First-principles data

Crystal  Symmetry  Functional  Remark  Result
orthorhombic MgHg$_{3}$Se$_{3}$Te  No. 25  PBEsol  -  shear modulus (VRH average) 13.56 GPa; modulus of elasticity (Hill average) 37.12 GPa; isotropic Poisson ratio (VRH) 0.369; longitudinal wave velocity of the polycrystalline aggregate 3.059 km s⁻¹; S-wave velocity of the polycrystalline material 1.395 km s⁻¹; Debye temperature (elastic) 151.5 K
ZnHfN2  R-3m  PBEsol  -  hole effective mass (harmonic mean over directions) 0.587 m0; shear modulus (VRH average) 52.60 GPa; modulus of elasticity (Hill average) 145.7 GPa; single-crystal elastic constant C11 451.6 GPa; single-crystal elastic constant C12 139.5 GPa
orthorhombic Ca$_{2}$MgAu  No. 65  r2SCAN  -  volume 27 Å3/atom
NiBaO2  Cmcm, orthorhombic  PET-OMat-S (machine-learned potential)  without LO-TO splitting  highest phonon wavenumber at q = 0 (without LO–TO splitting) 540 1/cm